First-principles data

formula  method  remark  standard deviation among sites of the energy of the hydroxyl form with two neighbouring trapped electrons minus that of the hydride form in the -1 charge state [eV]
H interstitial in an amorphous In-Ga mixed oxide (In:Ga = 3:1 by moles of metal)  DFT-r2SCAN  a learned potential made the glass; not checked against measurements; some of its traps are shallow in r2SCAN, and may ionise in a larger cell  0.60
interstitial H in a-InGaZnO$_4$ at a reduced density of 5.53 g/cm³  DD-PBE0  a learned potential made the glass; not checked against measurements; some of its traps are shallow in r2SCAN, and may ionise in a larger cell  0.34
H interstitial in 4:1:1 (In:Ga:Zn) amorphous In-Ga-Zn oxide  HSE06 (relaxed in HSE06)  a learned potential made the glass; not checked against measurements; some of its traps are shallow in r2SCAN, and may ionise in a larger cell  0.43
H interstitial in an amorphous Ga-Zn mixed oxide (Ga:Zn = 5:1 by moles of metal)  HISS  a learned potential made the glass; not checked against measurements; some of its traps are shallow in r2SCAN, and may ionise in a larger cell  0.39
interstitial H in amorphous In-Zn oxide (In:Zn = 5:1)  HSE06 (relaxed in HSE06)  a learned potential made the glass; not checked against measurements; some of its traps are shallow in r2SCAN, and may ionise in a larger cell  0.37
H interstitial in an amorphous Ga-Zn mixed oxide (Ga:Zn = 1:1 by moles of metal)  DFT-HSE06  a learned potential made the glass; not checked against measurements; some of its traps are shallow in r2SCAN, and may ionise in a larger cell  0.42
H interstitial in an amorphous Ga-Zn mixed oxide (Ga:Zn = 2:1 by moles of metal)  HISS  a learned potential made the glass; not checked against measurements; some of its traps are shallow in r2SCAN, and may ionise in a larger cell  0.47
H interstitial in an amorphous In-Zn mixed oxide (In:Zn = 2:1 by moles of metal)  HISS  a learned potential made the glass; not checked against measurements; some of its traps are shallow in r2SCAN, and may ionise in a larger cell  0.66